compound; symmetry; case; theory; result; observed
CdAg2SiSe2Te2; Fmm2; (001) biaxial strain, ε = +1%; HSE06; cell volume per atom 29 Å^3/atom; -
SrB2PtO6; R-3; -1.2% biaxial strain in the (0001) plane; HSE06; "computed lowest direct bandgap 4.361 eV; harmonic average of the effective mass of holes over crystal directions 2.242 m0; strain energy 2.724 meV atom⁻¹; average in-plane normal stress (+ tensile, − compressive) -2.941 GPa"; -
TiMnSb; P4/nmm; -; LDA (VWN); N(E) within ~0.2 eV of E_F 0.551 states/eV per atom; -
portlandite (CaH2O2); -; -; HSE06; computed lowest direct bandgap 6.132 eV; -
lanthanum iridium oxide (La6IrO12); R-3; (0001) biaxial strain, ε = +1%; r2SCAN; cell volume per atom 16 Å^3/atom; -
B11 TiAu; P4/nmm; +2% biaxial strain in the (001) plane, other dimensions held; PBEsol; "N(E) within ~0.2 eV of E_F 0.548 states/eV per atom; average Fermi velocity 3.816 10⁵ m/s; strain energy 13.34 meV atom⁻¹; average in-plane normal stress (+ tensile, − compressive) 6.247 GPa"; -
C6H3Cl3; C2/c; 1 GPa; r2SCAN+rVV10; cell volume per atom 13 Å^3/atom; -
magnesium aluminum phosphide (MgAl2P2); P63/mmc; -; PBEsol+D3; enthalpy of formation -0.5 eV/atom; -
Mn4Pd8MgInBi2; C2/m; -; HSE06; computed energy band gap 0.0 eV; -
brookite (titanium dioxide); -; [010]–[001] shear strain: +4.5%; r2SCAN; computed lowest direct bandgap 2.761 eV; unstrained TiO2 (brookite, Pbca): band gap 3.0 eV
hafnium zirconium molybdenum oxide (HfZrMo4O16); Pm; (001) biaxial strain, ε = -0.8%; r2SCAN; "a-axis lattice constant 7.256 Å; unit cell dimension b 5.844 Å; lattice parameter c 9.223 Å; volumetric mass density 3.862 g/cc; mean distance to the closest neighbouring atom 1.784 Å; smallest first-neighbour distance of molybdenum 1.697 Å"; -
SrS3 (strontium trisulfide); Aea2; -; r2SCAN; cell volume per atom 25 Å^3/atom; -